crystal & space group & case & functional & remark & result \\
\hline
V_Se + V_Se (adjacent, same plane) in freestanding 1L InSe & - & - & rev-vdW-DF2 & not checked against measurements & binding energy (neutral pair from neutral constituents, energy released on pairing) 0.02 eV \\
Mo vacancy next to an selenium vacancy in free-standing monolayer 2H-MoSe2 & - & - & r²SCAN+rVV10 & not checked against measurements & binding energy (neutral pair from neutral constituents, energy released on pairing) 1.99 eV \\
Pd2Al3 & P-3m1 & Pd on Al's site paired with one Al vacancy & DFT (r2SCAN) & not checked against measurements; its lowest form is 2 × Al vacancy plus Pd interstitial & binding energy (2 × Al vacancy and Pd interstitial, energy released on pairing) 0.47 eV \\
free-standing 2H-WSe2 ML with Ta at one W site and an H atom adsorbed beside it & - & - & hybrid DFT (HSE06) & the same atoms are lower as another defect; not checked against measurements & binding energy (neutral pair from neutral constituents, energy released on pairing) 1.51 eV \\
vacancy of S beside a vacancy of S across the layer in free-standing monolayer 2H-WS2 & - & - & rev-vdW-DF2 & not checked against measurements & binding energy (neutral pair from neutral constituents, energy released on pairing) 0.22 eV \\
tetragonal lanthanum disilicide & I41/amd, tetragonal & La_Si–V_Si defect complex & DFT (PBEsol) & not checked against measurements & binding energy (Si vacancy and La on Si's site, energy released on pairing) 2.36 eV \\
F_S + V_S (same atomic plane) in a free-standing 2H-MoS2 ML & - & - & r²SCAN+rVV10 & not checked against measurements & binding energy (neutral pair from neutral constituents, energy released on pairing) 0.32 eV \\
vacancy of S beside a vacancy of S across the layer in free-standing monolayer GeS (puckered) & - & - & rev-vdW-DF2 & depends on the cell's size; not checked against measurements & binding energy (neutral pair from neutral constituents, energy released on pairing) 0.47 eV \\